Computed values

compound & symmetry & functional & result \\
\hline
Cs2U2SnTe6 & C2/m & r2SCAN+rVV10 & mean Bader charge (Cs) 0.78 e; mean Bader charge (U) 1.76 e; mean Bader charge (Sn) 0.76 e; mean Bader charge (Te) -0.97 e \\
C13H19NO2 & Cc & r2SCAN+rVV10 & mean Bader charge (C) 0.14 e; mean Bader charge (H) 0.09 e; mean Bader charge (O) -1.22 e; mean Bader charge (N) -1.06 e \\
La2Rh & No. 62 & r2SCAN & mean Bader charge (La) 1.03 e; mean Bader charge (Rh) -2.05 e \\
Sr3(BO3)2 & No. 12 & r2SCAN & mean Bader charge (Sr) 1.63 e; mean Bader charge (B) 2.39 e; mean Bader charge (O) -1.61 e \\
Co6Al5Si & No. 65 & r2SCAN & mean Bader charge (Co) -1.74 e; mean Bader charge (Al) 2.06 e; mean Bader charge (Si) 0.11 e \\
La8GeP5 & No. 82 & r2SCAN+rVV10 & mean Bader charge (La) 1.37 e; mean Bader charge (Ge) -1.81 e; mean Bader charge (P) -1.82 e \\
Cs2HgBiH & No. 11 & r2SCAN+rVV10 & mean Bader charge (Cs) 0.72 e; mean Bader charge (Hg) -0.24 e; mean Bader charge (Bi) -0.76 e; mean Bader charge (H) -0.44 e \\
CsCmTe2 & R-3m & r2SCAN+rVV10 & mean Bader charge (Cs) 0.76 e; mean Bader charge (Cm) 1.67 e; mean Bader charge (Te) -1.21 e \\